Task: estimate the r2SCAN meta-GGA result for Li₈PtO₆ (R3̄, rhombohedral).
Answer: elastic tensor component C11 198 GPa, elastic tensor component C12 69.8 GPa, elastic tensor component C13 67.1 GPa, elastic tensor component C33 172 GPa, elastic tensor component C44 81.5 GPa and elastic tensor component C14 1.9 GPa